{"compound": "NaNpSn₂Cl₈", "space_group": "P1̄", "method": "r2SCAN+U", "magnetization M [μB/atom]": 0.33}
{"compound": "Zr₂CoRh", "space_group": "P2₁/m", "method": "r²SCAN", "magnetization M [μB/atom]": 0.00}
{"compound": "Mn₅Co₆As", "space_group": "Immm", "method": "r²SCAN", "magnetization M [μB/atom]": 1.83}
{"compound": "FeRhPtGa", "space_group": "I4̄m2", "method": "r²SCAN", "magnetization M [μB/atom]": 1.01}
{"compound": "KLiMnO₂", "space_group": "C2/m", "method": "r2SCAN+U", "magnetization M [μB/atom]": 0.00}
{"compound": "Li₄RhOsO₆", "space_group": "C2", "method": "r²SCAN", "magnetization M [μB/atom]": 0.00}
{"compound": "Ba₆Sr₂₃", "space_group": "Fm3̄m", "method": "r²SCAN", "magnetization M [μB/atom]": 0.07}
{"compound": "Ti4V2O9", "space_group": "Cc", "method": "r2SCAN+U", "magnetization M [μB/atom]": 0.00}